Simulation summary

With r2SCAN+rVV10, we obtain for an inhibitor layer of phenol (bound by phenol → C6H5O* + ½ H2) on bare W(110) (1.48 nm² cell) (remark: this method missed its lab check on layers' densities and losses) a reaction energy per additional molecule on increasing the coverage from 0 to 0.7 nm⁻² of -3.42 eV, a reaction energy per additional molecule on increasing the coverage from 0.7 to 1.3 nm⁻² of -3.50 eV, a reaction energy per additional molecule on increasing the coverage from 1.3 to 2 nm⁻² of -3.64 eV, a reaction energy per additional molecule on increasing the coverage from 2 to 2.7 nm⁻² of -1.72 eV and a reaction energy per additional molecule on increasing the coverage from 2.7 to 3.4 nm⁻² of -1.12 eV.

Calculations on an inhibitor layer of (dimethylamino)trimethylsilane (bound by SiMe3(NMe2) + H* → SiC3H9* + C2H7N) on low-cristobalite SiO2(101) carrying 4.9 single (non-geminal) silanols per nm² (1.63 nm² periodic slab model) with r2SCAN+rVV10 (remark: this method missed its lab check on layers' densities and losses) yield a reaction energy per additional molecule on increasing the coverage from 0 to 0.6 nm⁻² of -1.01 eV, a reaction energy per additional molecule on increasing the coverage from 0.6 to 1.2 nm⁻² of -1.01 eV, a reaction energy per additional molecule on increasing the coverage from 1.2 to 1.8 nm⁻² of -0.95 eV, a reaction energy per additional molecule on increasing the coverage from 1.8 to 2.5 nm⁻² of -0.97 eV and a reaction energy per additional molecule on increasing the coverage from 2.5 to 3.1 nm⁻² of -0.30 eV.

Calculations on an ordered monolayer of the phosphonic acid C18H39O3P (R-PO(OH)2 → RPO3H* + ½ H2, R = octadecyl) on Cu(100) (clean surface) with optB88-vdW on rev-vdW-DF2 geometries (remark: not checked against measurements; a small difference, which magnifies errors) yield a reaction energy per additional molecule as coverage goes from 3.94 to 4.51 nm⁻² (negative if favourable) of -5.1 eV.

With rev-vdW-DF2//r2SCAN+rVV10, we obtain for an inhibitor layer of ethanethiol (bound by EtSH → C2H5S* + ½ H2) on bare (110) face of molybdenum (1.54 nm² periodic slab model) (remark: r2SCAN+rVV10 missed its lab check on layers' densities and losses) a reaction energy per additional molecule on increasing the coverage from 5.2 to 5.9 nm⁻² of -1.91 eV and a reaction energy per additional molecule on increasing the coverage from 5.9 to 6.5 nm⁻² of -0.78 eV.

Calculations on an ordered monolayer of the alcohol C10H5F17O (R-OH → RO* + H*, R = 1H,1H,2H,2H-perfluorodecyl, H* on a surface anion) on clean (0001) facet of α-phase Al2O3 with BEEF-vdW on rev-vdW-DF2 geometries (remark: not checked against measurements; a small difference, which magnifies errors) yield a reaction energy per additional molecule as coverage goes from 2.56 to 3.41 nm⁻² (negative if favourable) of -2.2 eV.

With r2SCAN+rVV10 on rev-vdW-DF2 geometries, we obtain for an ordered monolayer of the phosphonic acid C8H19O3P (R-PO(OH)2 → RPO3H* + H*, R = octyl, H* on a surface anion) on ZrO2(-111) (monoclinic, clean surface) (remark: not checked against measurements; a small difference, which magnifies errors; at one density or more, a proton has passed between the heads, so the equation gives their average form; at one density or more, protons moved, so the layer isn't quite the equation's product) a reaction energy per additional molecule as coverage goes from 2.25 to 4.51 nm⁻² (negative if favourable) of -2.5 eV.

Calculations on an inhibitor layer of butanethiol (bound by BuSH + NH2* → C4H9S* + NH3) on amine-functionalized monoclinic HfO2(001) bearing 3.8 bridging NH2 and 3.8 bridging OH groups per square nanometer (1.06 nm² periodic slab model) with HSE06-D3(BJ)//r2SCAN+rVV10 (remark: r2SCAN+rVV10 missed its lab check on layers' densities and losses; the slab has a lower form) yield a reaction energy per additional molecule on increasing the coverage from 0 to 0.9 nm⁻² of -0.44 eV, a reaction energy per additional molecule on increasing the coverage from 0.9 to 1.9 nm⁻² of -0.57 eV, a reaction energy per additional molecule on increasing the coverage from 1.9 to 2.8 nm⁻² of -0.61 eV and a reaction energy per additional molecule on increasing the coverage from 2.8 to 3.8 nm⁻² of -0.70 eV.

With rev-vdW-DF2, we obtain for an ordered monolayer of the phosphonic acid C8H19O3P (R-PO(OH)2 → RPO3H* + H*, R = octyl, H* on a surface anion) on clean (101) facet of anatase-phase TiO2 (remark: not checked against measurements; a small difference, which magnifies errors) a reaction energy per additional molecule as coverage goes from 2.58 to 3.45 nm⁻² (negative if favourable) of -2.6 eV.

Calculations on an ordered monolayer of the carboxylic acid C13H26O2 (R-COOH → RCOO* + ½ H2, R = dodecyl) on pristine TiN(100) with optB88-vdW on rev-vdW-DF2 geometries (remark: not checked against measurements; a small difference, which magnifies errors) yield a reaction energy per additional molecule as coverage goes from 3.20 to 3.74 nm⁻² (negative if favourable) of -4.4 eV and a reaction energy per additional molecule as coverage goes from 3.74 to 4.48 nm⁻² (negative if favourable) of -4.0 eV.

Calculations on an inhibitor layer of pentanenitrile (bound by BuCN → C5H8N* + ½ H2) on bare (0001) face of ruthenium (1.57 nm² periodic slab model) with rev-vdW-DF2//r2SCAN+rVV10 (remark: r2SCAN+rVV10 missed its lab check on layers' densities and losses) yield a reaction energy per additional molecule on increasing the coverage from 0 to 0.6 nm⁻² of -1.51 eV, a reaction energy per additional molecule on increasing the coverage from 0.6 to 1.3 nm⁻² of -1.39 eV, a reaction energy per additional molecule on increasing the coverage from 1.3 to 1.9 nm⁻² of -1.17 eV, a reaction energy per additional molecule on increasing the coverage from 1.9 to 2.5 nm⁻² of -0.89 eV and a reaction energy per additional molecule on increasing the coverage from 2.5 to 3.2 nm⁻² of 0.57 eV.

With ωB97M-V//r2SCAN+rVV10, we obtain for an inhibitor layer of butylphosphonic acid (bound by BuPO3H2 + H* → PC4H10O3* + H2) on Si(100)-(2×1), with one H on each dimer atom (1.18 nm² cell) (remark: r2SCAN+rVV10 missed its lab check on layers' densities and losses; this layer may not form) a reaction energy per additional molecule on increasing the coverage from 0 to 0.8 nm⁻² of -1.27 eV, a reaction energy per additional molecule on increasing the coverage from 0.8 to 1.7 nm⁻² of -1.70 eV, a reaction energy per additional molecule on increasing the coverage from 1.7 to 2.5 nm⁻² of -1.64 eV, a reaction energy per additional molecule on increasing the coverage from 2.5 to 3.4 nm⁻² of -1.54 eV, a reaction energy per additional molecule on increasing the coverage from 3.4 to 4.2 nm⁻² of -1.90 eV and a reaction energy per additional molecule on increasing the coverage from 4.2 to 5.1 nm⁻² of -1.26 eV.

Calculations on an ordered monolayer of the thiol C11H24OS (R-SH → RS* + H*, R = 11-hydroxyundecyl, H* on a surface anion) on bare monoclinic WO3(001) with optB88-vdW on rev-vdW-DF2 geometries (remark: not checked against measurements; a small difference, which magnifies errors; at one density or more, protons moved, so the layer isn't quite the equation's product) yield a reaction energy per additional molecule as coverage goes from 1.84 to 3.69 nm⁻² (negative if favourable) of -2.6 eV.

With rev-vdW-DF2//r2SCAN+rVV10, we obtain for an inhibitor layer of (dimethylamino)trimethylsilane (bound by SiMe3(NMe2) + H* → SiC3H9* + C2H7N) on amorphous InGaZnO4 with 6.9 OH per nm² (1.16 nm² cell) (remark: r2SCAN+rVV10 missed its lab check on layers' densities and losses; one patch of a glass that a learned potential made; the slab has a lower form) a reaction energy per additional molecule on increasing the coverage from 0 to 0.9 nm⁻² of -0.93 eV, a reaction energy per additional molecule on increasing the coverage from 0.9 to 1.7 nm⁻² of -0.87 eV, a reaction energy per additional molecule on increasing the coverage from 1.7 to 2.6 nm⁻² of -0.87 eV, a reaction energy per additional molecule on increasing the coverage from 2.6 to 3.4 nm⁻² of -0.35 eV and a reaction energy per additional molecule on increasing the coverage from 3.4 to 4.3 nm⁻² of 0.73 eV.

Calculations on an ordered monolayer of the amine C18H39N (R-NH2 → RNH2*, R = octadecyl) on pristine Cu2O(111) with optB88-vdW on rev-vdW-DF2 geometries (remark: not checked against measurements; a non-stoichiometric surface may be more stable; a small difference, which magnifies errors; at one density or more, not every molecule is bonded to the surface; at one density or more, includes a rearrangement of the surface) yield a reaction energy per additional molecule as coverage goes from 3.23 to 4.84 nm⁻² (negative if favourable) of -2.8 eV.

With optB88-vdW on rev-vdW-DF2 geometries, we obtain for an ordered monolayer of the thiol C18H38S (R-SH → RS* + H*, R = octadecyl, H* on a surface anion) on bare wurtzite ZnO(10-10) (remark: not checked against measurements; a small difference, which magnifies errors) a reaction energy per additional molecule as coverage goes from 2.98 to 3.98 nm⁻² (negative if favourable) of -3.9 eV and a reaction energy per additional molecule as coverage goes from 3.98 to 4.47 nm⁻² (negative if favourable) of -2.9 eV.

Calculations on an ordered monolayer of the phosphonic acid C18H39O3P (R-PO(OH)2 → RPO3H* + H*, R = octadecyl, H* on a surface anion) on bare rutile SnO2(110) with rev-vdW-DF2 (remark: not checked against measurements; sensitive to the slab's thickness; a small difference, which magnifies errors; at one density or more, not every molecule is bonded to the surface; at one density or more, protons moved, so the layer isn't quite the equation's product; at one density or more, a proton has passed between the heads, so the equation gives their average form) yield a reaction energy per additional molecule as coverage goes from 3.11 to 4.66 nm⁻² (negative if favourable) of -2.6 eV.